{"formula": "Fe6 Ge6 Hf1", "sg": "#71", "xc": "DFT (r2SCAN)", "formation energy [eV per atom]": -0.2}
{"formula": "Ag2 Al1 Mn1 S4", "sg": "#82", "xc": "DFT (r2SCAN)", "remark": "metallic, and in good metals electrons carry most of the heat", "bulk over shear modulus": 4.83, "longitudinal sound speed [km/s]": 4.52, "transverse sound speed [km/s]": 1.82, "mean sound speed [km/s]": 2.06, "Debye temperature [K]": 221, "minimum lattice thermal conductivity [W/(m K)]": 0.59}
{"formula": "Br3 Cl3 Gd1 Na3", "sg": "#146", "xc": "r²SCAN+rVV10", "site moments (Gd) [μB]": 6.95}
{"formula": "Ga2 Mg3 Ni4", "sg": "#12", "xc": "DFT (r2SCAN)", "resistivity times mean free path along worst axis [×10⁻¹⁶ Ω m²]": 19.4}